First-principles data

Crystal  Symmetry  Case  Method  Remark  Result
orthorhombic HfTiZr2O8  #21  -  DFT-PBEsol  doubtful: it includes the strain energy of another functional's geometry  formation enthalpy -3.4 eV atom⁻¹
WO2  P42/mnm  on the lattice of PbO2  DFT-PBEsol  -  mean density of states in a window of roughly ±0.2 eV centred on EF 1.133 states/eV per atom
tetragonal RbLaBi  #139  on the lattice of KLaBi  LAK  -  mean density of states in a window of roughly ±0.2 eV centred on EF 0.458 states/eV per atom
orthorhombic In2Ga2SeTe3  #42  -2.25% biaxial strain in the (001) plane, other dimensions held  DFT (LDA)  -  E_strain 9.146 meV atom⁻¹; average of the two in-plane principal stresses (tension taken as positive) -2.441 GPa
GeSiCS  -  2D sheet  DFT-PBEsol  doubtful  ionization energy 3.8 eV
tetragonal ordered Sc0.5In0.5N  #123  -  PET-OMAD-S (machine-learned potential)  -  formation enthalpy -0.9 eV atom⁻¹
Al2PAs  R3m  +2.4% biaxial strain in the (0001) plane  DFT-PBE  -  static k value 11
orthorhombic PdSeS  #29  +1.5% biaxial strain in the (001) plane  rVV10  -  volume 22 Å³ per atom